DFT results

[DFT-PBEsol] Cu2 S2 Se2 Si1 Zn1 [No. 42], external pressure of 2 GPa: calculated smallest direct gap = 0.880 eV
[DFT-PBEsol] Ag1 Cl4 K3 [No. 65]: mean electron effective mass = 0.42 electron masses
[DFT-r2SCAN] Al1 Bi1 Li1 O6 Sc1 [No. 146] (remark: without LO-TO splitting): highest zone-center phonon frequency = 686 cm⁻¹
[rev-vdW-DF2] H1 Hg1 Sb1 Si1 [No. 156]: formation energy = 0.2 eV per atom
[r2SCAN+D3(BJ)-ATM] Ba2 O3 Sr1 [No. 71], -3% axial strain in the [010] direction: mean electronic relative permittivity = 3.807, long-wavelength refractive index (mean over directions) = 1.951
[DFT-r2SCAN] Ge1 S1 Y1 [No. 129]: resistivity times mean free path, ρλ (along c) = 160.6 10⁻¹⁶ Ω m²
[TPSS] Na1 Rb1 S4 Ta2 [No. 164]: volume = 19 Å³ per atom
[WC] Bi1 Nb1 O6 Pb2 [No. 12] (remark: doubtful: it includes the strain energy of another functional's geometry): formation energy = -1.7 eV per atom
[DFT-r2SCAN] C2 Ga2 Ta1 V3 [No. 156]: volume = 12 Å³ per atom
[CAM-B3LYP] lithium thioindate (LiInS₂) [No. 166]: calculated smallest direct gap = 5.640 eV [lab value: LiInS2 (Pna21): band gap 3.57 eV (298 K)]
[HSE12+SOC] Cu1 In1 Sb1 [No. 216] (remark: doubtful): density of states within about 0.2 eV of the Fermi level = 0.379 states/eV per atom, mean Fermi velocity = 10.35 10⁵ m/s
[HISS+SOC] NaMg4Sb3 [P4/mmm], at 2 GPa: volume = 28 Å³ per atom